## zirconium disilicide (ZrSi<sub>2</sub>) (Cmcm), F<sub>i</sub>, most stable site, F next to 1 Si and 1 Zr, F taken from F2 gas
r2SCAN results
remark: not checked against measurements
solution energy (without zero-point energy): -0.93 eV
solution energy (with zero-point energy): -0.89 eV

## ruthenium interstitial in amorphous GeO<sub>2</sub>, charge -1, Fermi level at mid-gap, mean over cells' lowest sites
DD-PBE0 on r2SCAN geometries results
remark: not checked against measurements; a learned potential made the glass
solution energy (against a free Ru atom): -0.54 eV

## tantalum nitride (TaN) (P-62m), Be<sub>i</sub>
RPBE on r2SCAN geometries results
remark: not checked against measurements; may not be converged with the cell's size
solution energy (against bulk Be): 4.64 eV

## lanthanum interstitial in amorphous W<sub>50</sub>Si<sub>20</sub>N<sub>30</sub>, relaxed from the largest voids, mean over sites
r2SCAN results
remark: not checked against measurements; a learned potential made the glass
solution energy (against bulk La): -1.39 eV

## titanium monosilicide (TiSi) (Pnma), Ag<sub>Ti</sub>
RPBE on r2SCAN geometries results
remark: not checked against measurements
solution energy (against bulk Ag and bulk Ti): 3.25 eV

## hafnium (Hf) (P6<sub>3</sub>/mmc), Cl<sub>i</sub>, most stable site, Cl next to 6 Hf, Cl taken from HCl with release of H2
RPBE on rescaled r2SCAN geometries results
remark: not checked against measurements
solution energy (without zero-point energy): 0.85 eV
solution energy (with zero-point energy from r2SCAN): 0.87 eV

## TaC (Fm-3m), Rh on C's site
PBEsol on r2SCAN geometries results
remark: not checked against measurements
solution energy (against bulk Rh and diamond): 4.09 eV

## Al<sub>3</sub>Ni<sub>2</sub> (P-3m1), Sb<sub>Al</sub>, the lowest of the inequivalent sites, rich limits set by the pure elements or spontaneous vacancies, ignoring other compounds
RPBE on r2SCAN geometries results
remark: not checked against measurements
solution energy (Ni-rich, Sb from bulk Sb): -0.11 eV
solution energy (Al-rich, Sb from bulk Sb): 0.88 eV

## tantalum (Ta) (P4<sub>2</sub>/mnm), Ni<sub>i</sub>
optB86b-vdW on r2SCAN geometries results
remark: not checked against measurements
solution energy (against bulk Ni): 1.33 eV

## vanadium aluminum carbide (V<sub>2</sub>AlC) (P6<sub>3</sub>/mmc), Zn<sub>i</sub>
PBEsol on r2SCAN geometries results
remark: not checked against measurements
solution energy (against bulk Zn): 2.76 eV

## rhenium (Re) (P6<sub>3</sub>/mmc, #194), substitutional Sn
optB86b-vdW on r2SCAN geometries results
remark: not checked against measurements
solution energy (against bulk Sn): 1.41 eV

## nickel interstitial in amorphous AlN, charge 0, mean over cells' lowest sites
r2SCAN results
remark: not checked against measurements; a learned potential made the glass
solution energy (against bulk Ni): 1.06 eV
solution energy (against a free Ni atom): -3.53 eV